Computed values

compound	symmetry	system	theory	remark	result
Y2SnSe	I41/amd	-	r²SCAN	-	net magnetic moment 0.00 μB/atom
spinel Ni2GeO4	-	-	Boltzmann equation in the hybrid HSE06	without scattering by spins	ratio of the best direction's lattice thermal conductivity to the worst's at 300 K by the Boltzmann equation in HSE06 1.00; lattice thermal conductivity in its worst direction at 300 K by the Boltzmann equation in HSE06 34.67 W/(m K); mean lattice thermal conductivity in HSE06 at 300 K 34.67 W/(m K)
chalcopyrite AgAlSe2	I-42d	(211) surface	r²SCAN	-	surface energy 0.52 J/m2
Au2AlBS4	I-4	-	r2SCAN+rVV10	-	volume 18.1 Å³/atom
MgV2O5	#63	-	r2SCAN+DMFT at 600 K with no U on the anions	-	photon energy at which an insulator's absorption reaches 5 per μm by DMFT 1.9 eV; solar absorptance of an insulator's 200 nm film by DMFT 36 %; absorption coefficient at 633 nm by DMFT 6.3 per μm; reflectance at 633 nm by DMFT 14 %
ordered Mg0.25Cd0.25Zn0.5Se	#121	temperature: 300	HSE	-	lattice thermal conductivity along c at 300 K by the Boltzmann equation in HSE06 7.70 W/(m K)
CsBaBi2	#47	-	r²SCAN	-	bulk modulus 16 GPa
Sr2GeO4	P-3m1	-	r²SCAN	-	volume 17.2 Å³/atom
Mg2Sn3O8	#212	-	G0W0 with spin-orbit coupling	-	calculated band gap 5.01 eV
Hf(SO4)2	#62	-	HSE	-	lattice thermal conductivity in its best direction at 300 K by the Boltzmann equation in HSE06 1.57 W/(m K)
CsLuCdTe3	#63	-	r²SCAN	-	shear modulus 13 GPa; Young's modulus 32 GPa
Ti2AlGe3	#59	spin-orbit: if heavy	r²SCAN	-	phonon-limited resistivity at 300 K along the best direction 15.40 μΩ cm; ratio of the highest to the lowest resistivity by direction 7.68; phonon-limited resistivity at 77 K by Ziman's formula in r2SCAN, with any correction for spin-orbit coupling 2.86 μΩ cm; rise of the phonon-limited resistivity with temperature at 300 K in r2SCAN, with any correction for spin-orbit coupling 0.386 % per K; Drude lifetime of the electrons at 300 K in r2SCAN, with any correction for spin-orbit coupling 17.5 fs; plasma energy in r2SCAN, with any correction for spin-orbit coupling 3.32 eV
(001)-oriented alpha-Y2Si2O7 surface	-	-	r²SCAN	-	surface energy 0.82 J/m2
Li5Ba3Cu2	#127	-	isotropic Eliashberg theory in r2SCAN	-	superconducting temperature by isotropic Eliashberg theory in r2SCAN, with any correction for spin-orbit coupling 0.0 K
NbPd6Au	P4/mmm	(001) surface	r²SCAN	-	surface energy 1.42 J/m2
AgCdGaS3	Cm	-	Boltzmann equation in r2SCAN	-	share of the lattice thermal conductivity that is tunnelling between modes at 300 K by the Boltzmann equation in r2SCAN 6.00 %; ratio of the best direction's lattice thermal conductivity to the worst's at 300 K by the Boltzmann equation in r2SCAN 1.59; lattice thermal conductivity in its worst direction at 300 K by the Boltzmann equation in r2SCAN 1.23 W/(m K); mean width of the phonons, as a share of their frequency, at 300 K by the Boltzmann equation in r2SCAN 3.00 %; mean lattice thermal conductivity in r2SCAN at 300 K 1.53 W/(m K)